Simulation summary

At the r2SCAN with HSE06 band edges level, the interface between Ti3SiC2 and InGaAs2(110) (remark: this method failed a lab check: a barrier's change between two contacts on one III–V crystal; this method failed a lab check: a barrier's change between two nitrides or other such compounds on Si or Ge) shows a Φ_Bn of -0.240 eV and a Φ_Bp of 0.759 eV.
At the r2SCAN+rVV10 level, InP(110) (F-43m) covered by BaSrTi2O6(110) (I4mm) [perovskite (100)] shows a work of separation W_sep of 0.712 J/m^2, a shortest film–substrate distance of 2.22 Å and an interface dipole Δ of -0.157 eV.
At the r2SCAN+rVV10 with HSE06 band edges level, 1L-HfNI/1L-WS2 (remark: this method failed a lab check: barrier for holes) shows a valence band offset ΔE_v (positive if lower in HfNI) of -0.610 eV.
According to r2SCAN+rVV10, BaTiO3(100) (Amm2) covered by Al(100) (Fm-3m) (remark: this method failed a lab check: work of separation) has a work of separation W_sep of 1.85 J/m^2.
According to r2SCAN+rVV10, Fm-3m Al(100) on P4/nmm SnO(001) has a shortest film–substrate distance of 2.77 Å and an interface dipole Δ of 0.446 eV.
According to r2SCAN+rVV10 with HSE06 band edges, ZrSi2(001) (Cmcm) deposited on ZrO2(110) (P2_1/c) (remark: this method failed a lab check: a barrier's change between two metals on one substrate) has a Φ_Bn of 1.38 eV and a Φ_Bp of 3.82 eV.
At the r²SCAN level, MnNi3Ge2 (space group P6_3/mmc) shows a density of 8.41 g/cm^3, a decomposition energy (negative if stable) of 29 meV/atom, an E_coh per atom of 4.43 eV/atom and a D(E_F) of 0.56 per eV per atom.
According to r2SCAN+rVV10, the (0001) surface of HgGa4Sb4Te (space group R3m) (remark: may be polar) has a surface energy of 0.50 J/m^2.
At the r2SCAN+rVV10 level, Fd-3m ZrW2(100) on P4/nmm CaHBr(001) (remark: this method failed a lab check: work of separation) shows a work of separation W_sep of 0.666 J/m^2.
According to r2SCAN+rVV10, MoSe2(0001) (P6_3/mmc) covered by K3P(0001) (P6_3/mmc) has a work of separation W_sep of 0.412 J/m^2, a shortest film–substrate distance of 3.33 Å and an interface dipole Δ of -2.14 eV.
At the r²SCAN level, Ba2TiS4 (space group Pnma) shows a magnetization M of 0.00 μB/atom.
At the HSE06+SOC level, the junction between ZnxMg1−xSe (x = 0.75) and Ge, (110) orientation, at the in-plane lattice constant of Ge0.875Sn0.125 (remark: this method failed a lab check: barrier for electrons) shows a conduction band offset ΔE_c (positive if lower in Zn0.75Mg0.25Se) of -0.325 eV.
At the r2SCAN+rVV10 level, AlAs(111)B (F-43m) covered by SrZn2As2(0001) (P-3m1), lattice match 3 shows a work of separation W_sep of 1.31 J/m^2, a shortest film–substrate distance of 2.41 Å and an interface dipole Δ of -0.134 eV.
According to r2SCAN+rVV10, Pt(111) in contact with Li2SiO3(100) (lithium metasilicate structure) has an interlayer distance at the interface of 2.47 Å.
At the r2SCAN+rVV10 with HSE06 band edges level, Cu(111) (Fm-3m) deposited on MnTiO3(0001) (R-3) (remark: this method failed a lab check: a barrier's change between two metals on one substrate) shows a Φ_Bn of 1.22 eV and a Φ_Bp of 2.14 eV.
According to r2SCAN+rVV10, CaF2(111) (Fm-3m) covered by Ag2SO4(001) (Fddd) has a work of separation W_sep of 0.552 J/m^2, a shortest film–substrate distance of 2.25 Å and an interface dipole Δ of 0.612 eV.
According to r²SCAN, Mg3Ga2Se6 (space group R3) has a G-modulus of 17 GPa and a Young's modulus of 45 GPa.
According to r2SCAN+rVV10, Pmmn Cu3Al(100) on Pmmn Cu3Ge(100), fit 2 has a work of separation W_sep of 3.12 J/m^2, a shortest film–substrate distance of 2.53 Å and a contact potential difference of -0.00609 eV.
According to r2SCAN+rVV10, Ge(100) (Fd-3m) covered by Co3O4(100) (Fd-3m) has a work of separation W_sep of 2.28 J/m^2, a shortest film–substrate distance of 1.85 Å and an interface dipole Δ of 1.32 eV.
According to r²SCAN, ordered Ba0.5Sr0.5Pb3 (space group P3m1) has a density of 9.18 g/cm^3, a decomposition energy (negative if stable) of 18 meV/atom, an E_coh per atom of 3.05 eV/atom and a D(E_F) of 0.38 per eV per atom.
According to r2SCAN+rVV10, Hf3Ge2(100) (P4/mbm) covered by Sb2Te(0001) (P-3m1) has a work of separation W_sep of 2.09 J/m^2, a shortest film–substrate distance of 2.72 Å and a contact potential difference of 0.757 eV.
According to r2SCAN+rVV10 with HSE06 band edges, a CaCd2Sb2(10-11) (P-3m1)/AlSb(110) (F-43m) stack has a valence band offset ΔE_v (positive if lower in AlSb) of 0.384 eV and a conduction band offset ΔE_c (positive if lower in AlSb) of -0.591 eV.
At the r2SCAN+rVV10 level, Pnma Sr2Ge(001) on P3121 GeO2(10-10) shows a shortest film–substrate distance of 2.35 Å.
At the r²SCAN level, BeTi on amorphous HfSiO4 (remark: a learned potential made the glass) shows a work function of the separated electrode of 3.48 eV and an unrelaxed work of adhesion of 3.00 J/m^2.